At the HSEsol+SOC level, the (001) surface of LaYBi (I4/mmm) (8.9 Å film) shows a density of states N(E) averaged over approximately EF ± 0.2 eV of 0.712 states/eV per atom.
At the r²SCAN+SOC level, a bromine-on-boron substitution (Br(B)) in alpha-molybdenum diboride (1 of 16 replaced) shows a ΔE_sub of 6.07 eV.
At the SG4 level, P substituting for As (5-fold site) in LaAs5 (P21/m) (1 in 30) (remark: doubtful: it includes the strain energy of another functional's geometry) shows a ΔE_sub of 0.06 eV.
At the DFT (PBEsol) level, a neutral vacant tungsten site (Va(W)) (site 2 of 2) in tetragonal NbW3Si8 (P4/mmm, #123) (48-atom cell, μi = μi(pure element)) shows an energy of formation of 3.75 eV.